First-principles data

We ran DFT-r2SCAN on Al3Ga2N5 [I4/mmm] (+1.2% [110]/[001] shear strain) and found that its ΔE vs. the undeformed cell is 1.140 meV atom⁻¹ and its shear stress is 3.440 GPa. We ran rev-vdW-DF2 on WMoS4 [P-6m2] (-3% uniaxial strain along [11-20], other dimensions held) and found that its ΔE vs. the undeformed cell is 12.76 meV atom⁻¹ and its stress along the uniaxial loading direction (positive for tension) is -7.854 GPa. When Pb2SrCs2Se4 [C2/m] (biaxially strained by -1.5% in the (001) plane, cell otherwise fixed) is calculated with SevenNet-l3i5 (machine-learned potential), the ΔE vs. the undeformed cell is 2.264 meV atom⁻¹ and the mean in-plane normal stress in the tension-positive convention is -0.646 GPa. When CdI2-type silicon disulfide [P-3m1] (+0.5% [11-20] uniaxial strain) is calculated with PET-OMat-S+D3(BJ) (machine-learned potential), the ΔE vs. the undeformed cell is 0.223 meV atom⁻¹ and the stress along the uniaxial loading direction (positive for tension) is 0.811 GPa. When Rb2LiAlF6 [P-3m1] (-1% biaxial strain in the (11-20) plane) is calculated with PET-MAD-S 1.6 (machine-learned potential), the ΔE vs. the undeformed cell is 0.757 meV atom⁻¹ and the mean in-plane normal stress in the tension-positive convention is -0.832 GPa. When ZnNi3C [Pm-3m] (biaxially strained by +1.6% in the (001) plane, cell otherwise fixed) is calculated with CHGNet 0.3.0 (machine-learned potential), the ΔE vs. the undeformed cell is 7.885 meV atom⁻¹ and the mean in-plane normal stress in the tension-positive convention is 6.431 GPa. We ran DFT-PBEsol on KLaTi2O6 [C2/m] (+2% uniaxial strain along [010], other dimensions held) and found that its ΔE vs. the undeformed cell is 3.581 meV atom⁻¹ and its stress along the uniaxial loading direction (positive for tension) is 3.397 GPa. When Zn2GeSiN4 [I-4] (ε_biax = -3% in the (001) plane) is calculated with DFT-r2SCAN, the ΔE vs. the undeformed cell is 17.34 meV atom⁻¹ and the mean in-plane normal stress in the tension-positive convention is -8.825 GPa. When Ga3PAs2 [I-4m2] (ε_biax = +2.4% in the (001) plane) is calculated with WC, the ΔE vs. the undeformed cell is 9.047 meV atom⁻¹ and the mean in-plane normal stress in the tension-positive convention is 2.647 GPa. We ran r²SCAN+D3(BJ) on ZrTiPt2Si2 [P-4m2] (-2.4% biaxial strain in the (100) plane, other dimensions held) and found that its ΔE vs. the undeformed cell is 27.85 meV atom⁻¹ and its mean in-plane normal stress in the tension-positive convention is -11.13 GPa. We ran rVV10 on Mo3SSe4Te [Cm] (-3.6% biaxial strain in the (100) plane, other dimensions held) (remark: doubtful: two programs disagree under rVV10) and found that its ΔE vs. the undeformed cell is 29.20 meV atom⁻¹. When fluorite-type PtAl2 [Fm-3m] (-1.2% uniaxial strain along [111]) is calculated with SevenNet-l3i5 (machine-learned potential), the ΔE vs. the undeformed cell is 0.427 meV atom⁻¹ and the stress along the uniaxial loading direction (positive for tension) is -0.673 GPa.